bare W(110), reaction [C4H11O3Si]H* + HfCp(NMe2)3 → [C4H11O3Si]Hf(C5H5)(NMe2)2* + HNMe2 (HfCp(NMe2)3 = (cyclopentadienyl)tris(dimethylamido)hafnium) at a full inhibitor layer of butyltrihydroxysilane (bound by Si(nBu)(OH)3 → SiC4H11O3* + ½ H2; 5.4 per nm²), 1.48 nm² cell, gas at 10 Pa; transition-state theory on optB88-vdW//r2SCAN+rVV10 (remark: not checked against measurements; from a constrained structure, not a true saddle; the final products' energy is unknown; with estimated vibrations); log10 of the net rate per site in s⁻¹ at 150 °C, ignoring competing reactions -60.8; log10 of the net rate per site in s⁻¹ at 250 °C, ignoring competing reactions -50.5; log10 of the net rate per site in s⁻¹ at 350 °C, ignoring competing reactions -43.5
clean TiN(100), reaction [C8H17S]* + Ru(EtCp)2 → EtCp* + [C8H17S]Ru(EtCp) (Ru(EtCp)2 = bis(ethylcyclopentadienyl)ruthenium) at a full inhibitor layer of 1-octanethiol (bound by OctSH → C8H17S* + ½ H2; 5.6 per nm²), supercell area 1.78 nm², p_gas = 10 Pa; transition-state theory on r2SCAN+rVV10 (remark: not checked against measurements; from a constrained structure, not a true saddle; its electronic state is in doubt; the final products' energy is unknown; with estimated vibrations); log10 of the net rate per site in s⁻¹ at 150 °C, ignoring competing reactions -150.2; log10 of the net rate per site in s⁻¹ at 250 °C, ignoring competing reactions -121.7; log10 of the net rate per site in s⁻¹ at 350 °C, ignoring competing reactions -102.3
clean Cu(111), reaction [C3H2N2]H* + HfCl4 → [C3H2N2]HfCl3* + HCl at a full inhibitor layer of imidazole (bound by imidazole → C3H3N2* + ½ H2; 6.1 per nm²), surface cell area 1.48 nm²; optB88-vdW//r2SCAN+rVV10 (remark: not checked against measurements); ΔE_TS (vs. separated reactants) 1.67 eV; E_a from the adsorbed state 2.24 eV; overall reaction energy, separated reactants to separated products 1.63 eV
a-HfO2 with an OH site density of 6.7 sites/nm², reaction MoCp2H2 → MoH(C5H5)2* + H* (MoCp2H2 = bis(cyclopentadienyl)dihydridomolybdenum), surface cell area 1.19 nm²; HSE06-D3(BJ)//r2SCAN+rVV10 (remark: r2SCAN+rVV10 missed its lab check on barriers; from a constrained structure, not a true saddle; one patch of a glass that a learned potential made); E_a from the adsorbed state 2.68 eV; ΔE_TS (vs. separated reactants) 1.07 eV